Si₂H₆* + F* -> SiH₃SiH₂* + HF* on W (110) | r²SCAN+rVV10//rev-vdW-DF2 (remark: not checked against measurements; an adsorbate has partly split) | reaction energy (each species adsorbed separately) 1.45 eV
AlHCl* → AlH* + Cl* on Mo(110) | r²SCAN+rVV10//rev-vdW-DF2 (remark: this method puts whole depositions too far uphill) | reaction energy (each species adsorbed separately) -0.14 eV
clean (0001) facet of Ru, reaction Ru(tmm)(CO)3 → C7H5O3Ru* + H* (by C-H scission; Ru(tmm)(CO)3 = tricarbonyl(trimethylenemethane)ruthenium) at a full inhibitor layer of ethanethiol (bound by EtSH → C2H5S* + ½ H2; 6.3 per nm²), less one molecule per cell,, slab cell with a surface area of 1.57 nm² | rev-vdW-DF2//r²SCAN+rVV10 (remark: not checked against measurements; the inhibitors move aside, over an unknown barrier) | reaction energy (from the separated reactants to the adsorbed products) 0.74 eV
clean (111) facet of Cu, reaction TiBr4 → TiBr3* + Br*, slab cell with a surface area of 0.88 nm² | rev-vdW-DF2//r²SCAN+rVV10 (remark: not checked against measurements) | reaction energy (from the separated reactants to the adsorbed products) -1.34 eV
amorphous HfO₂ with 6.7 OH/nm², reaction O-H* + Hf(NMe2)4 → O-Hf(NMe2)3* + HNMe2 (Hf(NMe2)4 = tetrakis(dimethylamido)hafnium) at a full inhibitor layer of methoxytrimethylsilane (bound by SiMe3(OMe) + H* → SiC3H9* + CH4O; 2.5 per nm²), less one molecule per cell,, slab cell with a surface area of 1.19 nm² | r²SCAN+rVV10 (remark: not checked against measurements; one patch of a glass that a learned potential made) | reaction energy (from the separated reactants to the adsorbed products) -1.72 eV | reaction energy (from the separated reactants to the separated products) -1.46 eV
reaction Rh(EtCp)(chd)* → Rh(EtCp)* + chd* on Rh(211), chd: 1,3-cyclohexadiene | optB88-vdW//rev-vdW-DF2 (remark: this method puts whole depositions too far uphill) | reaction energy (each species adsorbed separately) -1.83 eV
amorphous SiO2 with 4.1 F per nm², etch step (*O)2SiF2 + CF4(g) → (*O)SiF3 + *OCF3 (CF4 breaking the Si-O back bond), at the Si that starts bonded to F at 1.56, F at 1.58, O at 1.60 and O at 1.61 Å, whose 1.61 Å bond breaks, 1.45 nm² cell | RPBE//r²SCAN+rVV10 (remark: not checked against measurements; an adsorbed atom ends beneath the surface; one patch of a glass that a learned potential made; one site of one small amorphous model; the surface is metastable, as it has a lower form) | reaction energy (from the separated reactants to the product, at the best site found) 0.32 eV
SiH₃Cl* dissociation into SiH₃* and Cl* on the Si-terminated C49-TiSi₂(021) surface (a < c < b) | r²SCAN+rVV10//rev-vdW-DF2 (remark: not checked against measurements) | reaction energy (each species adsorbed separately) -1.44 eV
4H-polytype SiC, (0001) surface with bilayer steps, remaining dangling bonds terminated by H, reaction CH3* + H* → CH4(g) (recombinative desorption) at an atom of a step's edge and the lower terrace's nearest (C-CH3 and Si-H), lateral cell area of 2.62 nm² | RPBE//r²SCAN+rVV10 (remark: not checked against measurements; a state with two lone dangling bonds may have a lower, spin-polarized form) | reaction energy (to the separated products) 1.79 eV | reaction energy (to the adsorbed products, before desorption) 1.85 eV | desorption energy of the gaseous product -0.07 eV